Task: estimate the r2SCAN result for TaIn₃ (I4/mmm) (remark: without LO-TO splitting).
Answer: highest zone-center phonon 164 cm⁻¹

Task: estimate the r2SCAN result for kotulskite (PdTe) (P63/mmc) (+2.4% biaxial strain in the (10-10) plane) (remark: without LO-TO splitting).
Answer: highest zone-center phonon 149 cm⁻¹

Task: estimate the optPBE-vdW result for Nb₂Pd (I4/mcm) ((001)-plane biaxial strain: -2.4%) (remark: without LO-TO splitting).
Answer: highest zone-center phonon 277 cm⁻¹

Task: estimate the r2SCAN result for CaZn₄S₄Se (R3m) (remark: without LO-TO splitting).
Answer: highest zone-center phonon 376 cm⁻¹